Computed values

We ran PBE on CoRuNi2Ge4 (space group Pm, No. 6) and found that its DOS near EF (about ±0.2 eV) is 0.403 states/eV per atom.
We ran PBE+D3(BJ) on ordered NbS0.5SeTe0.5 (space group P3m1, No. 156) and found that its DOS near EF (about ±0.2 eV) is 0.962 states/eV per atom.
We ran PBE on La2ZnTi3O10 (space group I-4m2, No. 119) (-0.8% isotropic strain within the (110) plane) and found that its volume per atom is 12.5 Å3/atom.
We ran r2SCAN on ordered CsTa0.5Nb0.5O3 (space group Pmm2, No. 25) (-3.6% isotropic strain within the (001) plane) and found that its distance from niobium to the furthest atom in its first coordination sphere is 1.947 angstrom and its strain perpendicular to the (001) plane is 4.769 %.
We ran Tersoff (force field) on zinc-blende SiGe (space group F-43m) and found that its compression modulus is 86 GPa.
When TiVFe2 (space group P4/mmm, No. 123) (+2% isotropic strain within the (001) plane) is calculated with PBE, the DOS near EF (about ±0.2 eV) is 0.937 states/eV per atom, the Fermi-surface average of vF is 2.553 10⁵ m/s, the degree of spin polarisation around EF is 58.65 % and the maximum local spin moment is 0.622 μ_B.
We ran RPBE on IrNi3Ge2Si2 (space group Pm, No. 6) (+3% biaxial (001) strain at constant perpendicular cell length) and found that its calculated VBM–CBM gap is 0.00 eV.
We ran r2SCAN+rVV10 on ordered In0.75Al0.25P0.5As0.5 (space group R3m, No. 160) and found that its calculated VBM–CBM gap is 0.76 eV.
We ran r2SCAN on AgPb3 (space group I4/mmm, No. 139) and found that its DOS near EF (about ±0.2 eV) is 0.399 states/eV per atom and its Fermi-surface average of vF is 10.60 10⁵ m/s.
We ran PBE on LaYV2O6 (space group Pmn21, No. 31) and found that its total magnetic moment per atom is 0.40 μ_B/atom.
When H2TaNbO6 (space group R3) is calculated with MACE-MPA-0 (machine-learned potential), the volume per atom is 9.3 Å3/atom.
We ran vdW-DF-C09 on LuYIn4Ga2 (space group Pmm2, No. 25) (+3% isotropic strain within the (001) plane) and found that its volume per atom is 22.8 Å3/atom.